Computed values

Formula & Space group & Case & Theory & Result \\
\hline
Co₂PdNiGe₄ & No. 6 & - & PBEsol & density of states N(E) averaged over approximately EF ± 0.2 eV 0.335 states/eV per atom \\
RhAl₃ & No. 221 & -2% uniaxial strain along [111] & revTPSS & density of states N(E) averaged over approximately EF ± 0.2 eV 0.307 states/eV per atom; mean carrier speed at the Fermi energy 6.212 10⁵ m/s; strain energy per atom 3.522 meV/atom; uniaxial tensile stress (negative in compression) -4.163 GPa \\
Cd₂SbCl & No. 166 & on the lattice of Cd2AsCl & r2SCAN & density of states N(E) averaged over approximately EF ± 0.2 eV 0.246 states/eV per atom; mean carrier speed at the Fermi energy 7.381 10⁵ m/s \\
ordered VS₁.₅Se₀.₅ & No. 156 & - & PBE+D3(BJ) & density of states N(E) averaged over approximately EF ± 0.2 eV 0.467 states/eV per atom; spin polarization near the Fermi level -26.74 %; largest local magnetic moment (spin contribution) 0.746 Bohr magnetons \\
CsCl-type GdAg & Pm-3m & - & r2SCAN & density of states N(E) averaged over approximately EF ± 0.2 eV 1.057 states/eV per atom; mean carrier speed at the Fermi energy 4.250 10⁵ m/s; spin polarization near the Fermi level 26.68 %; largest local magnetic moment (spin contribution) 7.266 Bohr magnetons \\
PbPt₃S₄ & No. 47 & - & LDA & density of states N(E) averaged over approximately EF ± 0.2 eV 0.410 states/eV per atom \\
Ta₂W₃N₅ & No. 187 & +0.8% biaxial strain in the (0001) plane & PBE & density of states N(E) averaged over approximately EF ± 0.2 eV 0.365 states/eV per atom; strain energy per atom 2.752 meV/atom; average of the two in-plane principal stresses (tension taken as positive) 5.351 GPa \\
ordered Zr₀.₅Ti₀.₅N & No. 123 & -2.4% biaxial strain in the (001) plane & PBEsol & density of states N(E) averaged over approximately EF ± 0.2 eV 0.409 states/eV per atom; mean carrier speed at the Fermi energy 7.218 10⁵ m/s \\
CoCuAl₂ & No. 225 & - & PBE & density of states N(E) averaged over approximately EF ± 0.2 eV 0.535 states/eV per atom; mean carrier speed at the Fermi energy 5.394 10⁵ m/s; G_Hill 63.30 GPa; Young's modulus E in the Hill approximation 166.2 GPa; elastic stiffness constant C11 184.8 GPa; elastic stiffness constant C12 130.2 GPa \\
Ag₂CdTl & No. 25 & -3% uniaxial strain along [100] & PBE & density of states N(E) averaged over approximately EF ± 0.2 eV 0.321 states/eV per atom; uniaxial tensile stress (negative in compression) -1.871 GPa \\
TaV3N4 & R-3m & at 1.5 GPa & PBEsol & density of states N(E) averaged over approximately EF ± 0.2 eV 0.748 states/eV per atom \\
TaVO₄ & No. 65 & - & PBEsol & density of states N(E) averaged over approximately EF ± 0.2 eV 0.553 states/eV per atom; spin polarization near the Fermi level 88.37 %; largest local magnetic moment (spin contribution) 1.672 Bohr magnetons \\